pyrochlore Lu2Mn2O7 by a test of r2SCAN's magnetic order (no splitting calculated) (remark: not an altermagnet) => mean altermagnetic spin-splitting energy calculated with the HSE06 hybrid functional 0.000 eV
NbV2O6 (space group P4_2/mnm) by a test of r2SCAN's magnetic order (no splitting calculated) (remark: not an altermagnet) => mean altermagnetic spin-splitting energy calculated with the HSE06 hybrid functional 0.000 eV
K2Cu(C2O4)2·4H2O (space group P2_1/c) by a test of r2SCAN+rVV10's magnetic order (no splitting calculated) (remark: not an altermagnet) => mean altermagnetic spin-splitting energy calculated with the HSE06 hybrid functional 0.000 eV
Ca2Fe7O11 (space group C2/m) by a test of r2SCAN's magnetic order (no splitting calculated) (remark: not an altermagnet) => mean altermagnetic spin-splitting energy calculated with the HSE06 hybrid functional 0.000 eV
K2NiF4-type Sr2VO4 by a test of r2SCAN+U's magnetic order (no splitting calculated) (remark: not an altermagnet) => mean altermagnetic spin-splitting energy calculated with the HSE06 hybrid functional 0.000 eV
GdBiO3 (space group R-3) by a test of r2SCAN's magnetic order (no splitting calculated) (remark: not an altermagnet) => mean altermagnetic spin-splitting energy calculated with the HSE06 hybrid functional 0.000 eV
Bi2CuFeO6 (space group R3) by a test of r2SCAN+U's magnetic order (no splitting calculated) (remark: not an altermagnet) => mean altermagnetic spin-splitting energy calculated with the HSE06 hybrid functional 0.000 eV
YFeO3 (space group R-3c) by hybrid DFT (HSE06) => mean altermagnetic spin-splitting energy calculated with the HSE06 hybrid functional 0.021 eV